## monoclinic AsMg2P3Sn2 (space group C2, monoclinic), Ag_Mg, substitution level 1/12
DFT-r2SCAN results
lattice constant a: 12.96 Å
lattice constant b: 5.934 Å
lattice constant c: 5.990 Å
mean distance from the doped site to its 4 nearest neighbours: 2.521 Å
change in volume per atom: -0.299 %

## monoclinic SSeSnTe4Zr2 (space group Cm, monoclinic)
DFT-PBEsol results
density: 6.080 g/cm³
mean distance to the nearest neighbour: 2.730 Å
lattice constant a: 20.80 Å
lattice constant b: 3.766 Å
lattice constant c: 6.434 Å
β of the conventional cell: 90.01 °